According to SevenNet-l3i5 (machine-learned potential), CaPdAlSi2 (space group I-4m2) (+3.6% biaxial strain in the (100) plane) (remark: without LO-TO splitting) has a highest zone-center phonon of 369 cm-1. According to hybrid DFT (HSE06), SrCaSn2O6 (space group Amm2) has a highest zone-centre vibration of the computed cell of 697.1 cm⁻¹ and an energy of mixing from CaSnO3 and SrSnO3 in the Cmcm structure of 5.329 meV/atom.